Computed values

## Sc2GaAlO6 in Cm
PW91 results
computed band-gap energy: 2.92 eV

## AlGaInAs3 in P3m1
GW (G0W0@PBE) results
computed band-gap energy: 0.61 eV